Calculated properties

transition-state theory on r2SCAN+rVV10 run on amorphous HfO2 with 6.7 OH per nm², reaction [C4H4N]* + Hf(NMe2)4 → NMe2* + [C4H4N]Hf(NMe2)3 (Hf(NMe2)4 = tetrakis(dimethylamido)hafnium) at a full inhibitor layer of pyrrole (bound by pyrrole + OH* → C4H4N* + H2O; 3.3 per nm²), less one molecule per cell,, 1.19 nm² cell, gas at 10 Pa (remark: not checked against measurements; from a constrained structure, not a true saddle; one patch of a glass that a learned potential made; the products lie above the transition state; with estimated vibrations) finished: log10 of the net rate per site in s⁻¹, ignoring competing reactions (150 °C) = -1.4, log10 of the net rate per site in s⁻¹, ignoring competing reactions (250 °C) = -2.3, log10 of the net rate per site in s⁻¹, ignoring competing reactions (350 °C) = -2.9